DFT results

r2SCAN meta-GGA gives γ-MoC (P-6m2) a theoretical density of 8.67 g/cm3, a decomposition energy (negative if stable) of -60 meV/atom, an E_coh per atom of 6.78 eV per atom and a D(E_F) of 0.19 per eV per atom. In experiments on it, the density is 8.774 g/cm³ (WC type, 298 K, theoretical, from lattice constants).
r2SCAN meta-GGA predicts that orthorhombic SrB4O7 (Pmn2_1) has a theoretical density of 4.01 g/cm3, a decomposition energy (negative if stable) of -24 meV/atom and an E_coh per atom of 6.69 eV per atom. As measured, it has a density of 4 g/cm³.
r2SCAN+rVV10 gives monoclinic AgHgVO4 (C2) a theoretical density of 7.25 g/cm3, a decomposition energy (negative if stable) of 23 meV/atom and an E_coh per atom of 4.34 eV per atom.
r2SCAN meta-GGA predicts that orthorhombic Sr2ZnO3 (Cmc2_1) has a theoretical density of 4.67 g/cm3 and an E_coh per atom of 4.70 eV per atom.
vdW-DF-cx predicts that AgInHfBr6 (R3) has a theoretical density of 5.37 g/cm3.
r2SCAN meta-GGA predicts that ZrGeO4 (I41/a) has a theoretical density of 6.02 g/cm3, a decomposition energy (negative if stable) of -15 meV/atom and an E_coh per atom of 6.29 eV per atom.
r2SCAN+rVV10 gives rhombohedral NaTa3S6 (R32) a theoretical density of 5.99 g/cm3, a decomposition energy (negative if stable) of -1 meV/atom, an E_coh per atom of 5.79 eV per atom and a D(E_F) of 0.43 per eV per atom.
r2SCAN meta-GGA predicts that hexagonal Nb2N (P6_3/mmc) has a theoretical density of 8.14 g/cm3, an E_coh per atom of 6.62 eV per atom and a D(E_F) of 0.527 per eV per atom. As measured, Nb2N (hexagonal close-packed, P63/mmc) has a density of 8.31 g/cm³.
r2SCAN+rVV10 predicts that CsCuCdSb4 (I-4m2) has a theoretical density of 5.63 g/cm3, an E_coh per atom of 2.62 eV per atom and a D(E_F) of 0.167 per eV per atom.
r2SCAN meta-GGA predicts that monoclinic Al2HfO5 (P2/m) has a theoretical density of 4.87 g/cm3, a decomposition energy (negative if stable) of 127 meV/atom and an E_coh per atom of 6.84 eV per atom.
r2SCAN meta-GGA gives tetragonal YRu2As2 (I4/mmm) a theoretical density of 8.39 g/cm3, a decomposition energy (negative if stable) of 75 meV/atom, an E_coh per atom of 5.28 eV per atom and a D(E_F) of 0.41 per eV per atom.
DFT (PBEsol) predicts that monoclinic NaTiO(PO4) (Cc) has a theoretical density of 3.34 g/cm3.
r2SCAN+rVV10 predicts that orthorhombic SiSe2 has a theoretical density of 3.68 g/cm3, a decomposition energy (negative if stable) of 15 meV/atom and an E_coh per atom of 3.90 eV per atom. Experiment gives SiSe2 (Ibam) a density of 3.65 g/cm³. Experiment gives SiSe2 (phase not stated) a cohesive energy of 3.61 eV per atom (heats of formation).
r2SCAN+rVV10 gives triclinic NaTlB2S6 (P1) a theoretical density of 3.62 g/cm3, a decomposition energy (negative if stable) of 14 meV/atom and an E_coh per atom of 4.04 eV per atom.
DFT (PBEsol) gives tetragonal CaSnAs (P4/nmm) a theoretical density of 4.92 g/cm3 and a D(E_F) of 0.24 per eV per atom.
r2SCAN meta-GGA gives orthorhombic ZrPCl (Pmmn) a theoretical density of 3.50 g/cm3, a decomposition energy (negative if stable) of 150 meV/atom and an E_coh per atom of 4.97 eV per atom.